HSE06@PBE run on HfO2 [P42/nmc], (100) surface, 10.8 Å film finished: electron affinity = 1.45 eV; vs experiment: HfO2 (phase not stated): electron affinity = 2.7 eV
SevenNet-l3i5 (machine-learned potential) run on Sb4Se3Te3 [C2/m] (remark: doubtful: it includes the strain energy of another functional's geometry) finished: formation energy = -0.19 eV per atom
CHGNet 0.3.0 (machine-learned potential) run on ordered MnSi0.5Ge0.5(100) [#4], d_slab = 13.8 Å finished: surface energy = 0.82 J/m²
r2SCAN+D3(BJ) run on InSb (indium monoantimonide) [#59], (010) facet, d_slab = 15.2 Å finished: work function = 4.37 eV; vs experiment: InSb (zinc blende, F-43m): work function = 4.77 eV
SevenNet-l3i5 (machine-learned potential) run on SrSc2HfGe2 [#107] (remark: without LO-TO splitting) finished: highest zone-center phonon = 255 cm⁻¹
SevenNet-0 (machine-learned potential) run on ordered SnS1.75Se0.25 [#160], Sb substituting for Sn (Sb_Sn) (next to 6 S), 1-in-8 replacement finished: substitution energy = 0.73 eV
r2SCAN run on HfTa2C3(010) [#71], d_slab = 6.7 Å (remark: doubtful) finished: density of states within about 0.2 eV of the Fermi level = 0.199 states/eV per atom
PBE run on rhombohedral LaGaO3 [R-3c], Si substituting for Ga, 1 in 6 finished: lattice constant a = 5.577 Å, lattice constant c = 13.59 Å, mean distance from the doped site to its 6 nearest neighbours = 1.845 Å, change in volume per atom = -0.038 %
PBE+rVV10L run on ordered PbS0.5Se0.5 [#166], neutral Li in an interstitial position (Li_i), 28-site supercell, all Δμ = 0 relative to the elemental phases (remark: doubtful: it includes the strain energy of another functional's geometry) finished: formation energy = -0.13 eV
MACE-MPA-0+D3(BJ) (machine-learned potential) run on LiOH (anhydrous lithium hydroxide), neutral vacant O site (Vac_O) in a sheet, 24-site supercell, all Δμ = 0 relative to the elemental phases finished: formation energy = 4.74 eV
PET-OMat-S (machine-learned potential) run on WN (tungsten mononitride) [#186], (10-10) facet, d_slab = 5.1 Å finished: surface energy = 0.89 J/m²
LDA run on rutile germanium(IV) oxide, Bi substituting for Ge (Bi_Ge), 1-in-8 replacement (remark: doubtful) finished: net spin moment of the cell = 0.000 μB, largest spin moment on one atom = 0.000 μB
PW91 run on AlInO3 [#161] finished: electron effective mass = 0.27 electron masses
PBE run on InGa3Al2As5N [#8] finished: volume = 22.2 Å³ per atom
PBEsol run on wakefieldite (yttrium vanadate) finished: calculated band gap = 2.88 eV; vs experiment: band gap = 3.8 eV
EAM (force field) run on Co2Cu(001) [#10], d_slab = 18.5 Å finished: surface energy = 1.69 J/m²